DFT results

1. orthorhombic Li2PtO3 (lithium platinate) (Fddd): DFT-r2SCAN formation energy -1.50 eV per atom
2. LaBN2 (P21), (100) surface: DFT-r2SCAN surface energy 1.03 J/m²
3. orthorhombic Mg3H4O (Cmcm): r2SCAN+rVV10 volume 11.0 Å³ per atom
4. tetragonal GeTe2 (germanium ditelluride) (I4_1/acd): DFT-r2SCAN magnetic moment 0.00 μB per atom
5. trigonal Ir9Si5 (P-3m1): r2SCAN with the coupling to phonons Sommerfeld coefficient γ in r2SCAN 35.84 mJ/(mol K²)
6. cubic AgI (silver monoiodide) (Fm-3m): optB86b-vdW magnetic moment 0.00 μB per atom
7. monoclinic MgTaVIr3Sb3 (Cm): DFT-r2SCAN formation energy -0.59 eV per atom
8. tetragonal CuGaGeSiAs4 (I-4): DFT-r2SCAN formation energy -0.19 eV per atom
9. Lu2Sn2O7 (Fd-3m): DFT-r2SCAN shear modulus 105 GPa, Young's modulus 267 GPa
10. monoclinic BiRuIrTeSeS (P2_1): optB86b-vdW calculated band gap 0.21 eV
11. monoclinic Ag2AuGe2Si3P6 (Cm), (010)-oriented surface: DFT-r2SCAN surface energy 0.55 J/m²
12. hexagonal SrBeSi (P6_3/mmc): r2SCAN+rVV10 magnetic moment 0.00 μB per atom